{"formula": "I-42d CuInSe2(101) on P63/mmc ScAl3C3(0001)", "xc": "r2SCAN+rVV10 with HSE06 band edges", "ΔEv (CuInSe₂ relative to ScAl₃C₃) [eV]": -1.08, "ΔEc (CuInSe₂ relative to ScAl₃C₃) [eV]": -1.07}
{"formula": "Li₂Te(110) with an ilmenite-type CaSnO₃(10-14) overlayer, lattice match 2", "xc": "r2SCAN+rVV10 with HSE06 band edges", "ΔEv (CaSnO₃ relative to Li₂Te) [eV]": -3.04, "ΔEc (CaSnO₃ relative to Li₂Te) [eV]": -1.15}
{"formula": "C2/m Al2O3(100) on Pnma MgB4(001)", "xc": "r2SCAN+rVV10 with HSE06 band edges", "ΔEv (Al₂O₃ relative to MgB₄) [eV]": -5.51, "ΔEc (Al₂O₃ relative to MgB₄) [eV]": 0.457}
{"formula": "t-ZrO₂(100) with a CuGaS₂(110) overlayer", "xc": "r2SCAN+rVV10 with HSE06 band edges", "ΔEv (CuGaS₂ relative to ZrO₂) [eV]": 3.38, "ΔEc (CuGaS₂ relative to ZrO₂) [eV]": -0.131}
{"formula": "P63mc CdS(10-10) on I4/mmm Ba2ZnN2(110), fit 3", "xc": "r2SCAN+rVV10 with HSE06 band edges", "ΔEv (CdS relative to Ba₂ZnN₂) [eV]": -1.40, "ΔEc (CdS relative to Ba₂ZnN₂) [eV]": -0.391}
{"formula": "HfSiO₄(110) with an Al₄CO₄(010) overlayer", "xc": "r2SCAN+rVV10 with HSE06 band edges", "ΔEv (Al₄CO₄ relative to HfSiO₄) [eV]": 0.565, "ΔEc (Al₄CO₄ relative to HfSiO₄) [eV]": -1.52}
{"formula": "BiOI(001) with a SrTiO₃(100) overlayer", "xc": "r2SCAN+rVV10 with HSE06 band edges", "ΔEv (SrTiO₃ relative to BiOI) [eV]": 0.569, "ΔEc (SrTiO₃ relative to BiOI) [eV]": 1.89}
{"formula": "BeSe(110) with a Rb₂PtS₂(011) overlayer, lattice match 2", "xc": "r2SCAN+rVV10 with HSE06 band edges", "ΔEv (Rb₂PtS₂ relative to BeSe) [eV]": 2.36, "ΔEc (Rb₂PtS₂ relative to BeSe) [eV]": 1.43}
{"formula": "Imma Ca3GeO(121) on Fm-3m CaF2(110)", "xc": "r2SCAN+rVV10 with HSE06 band edges", "ΔEv (Ca₃GeO relative to CaF₂) [eV]": 7.79, "ΔEc (Ca₃GeO relative to CaF₂) [eV]": -1.09}
{"formula": "Pna21 CdP2(110) on P63/mmc WSe2(0001)", "xc": "r2SCAN+rVV10 with HSE06 band edges", "ΔEv (CdP₂ relative to WSe₂) [eV]": 0.192, "ΔEc (CdP₂ relative to WSe₂) [eV]": 0.894}
{"formula": "F-43m BeS(110) on F-43m ZnS(110)", "xc": "r2SCAN+rVV10 with HSE06 band edges", "ΔEv (BeS relative to ZnS) [eV]": -0.261, "ΔEc (BeS relative to ZnS) [eV]": 0.413}
{"formula": "VS₄(11-1) with a CdTe(111)B overlayer", "xc": "r2SCAN+rVV10 with HSE06 band edges", "ΔEv (CdTe relative to VS₄) [eV]": 0.295, "ΔEc (CdTe relative to VS₄) [eV]": 0.0277}